Computed values

With r²SCAN+rVV10, we obtain for the reaction P-O + H2S → P-SH + H-O of one molecule with one P-O bond in BPSG (Si₂₈B₆P₄O₇₅ model, Si:B:P = 14:3:2) (at one 1.57 Å bond picked for a low transition state and for a low product, with the attacked P bonded to 4 O, and the leaving O to 1 P and 1 Si at an angle of 151° to the bond, in the product) (remark: the glass is a bond-switching model) a P–O distance for the scissile bond (attacked to departing atom) of 3.10 Å, a d(P–S) between the attacked atom and the S from the molecule of 2.05 Å, a d(S_molecule–H_transferred) of 4.34 Å and a distance between the leaving O and the transferred H of 0.99 Å. Calculations on the reaction P-O + CH3OH → P-OCH3 + H-O of one molecule with one P-O bond in P-doped silica glass (PSG, atomic P/Si = 1/8, Si₃₂P₄O₇₄ supercell) (at one 1.58 Å bond picked for a low transition state, with the attacked P bonded to 4 O, and the leaving O to 1 P and 1 Si at an angle of 137° to the bond, with the molecule beside it, before it reacts) with r²SCAN+rVV10 (remark: the glass is a bond-switching model) yield a P–O distance for the scissile bond (attacked to departing atom) of 1.58 Å, a d(P–O) between the attacked atom and the O from the molecule of 4.06 Å, a d(O_molecule–H_transferred) of 0.97 Å and a distance between the leaving O and the transferred H of 3.76 Å.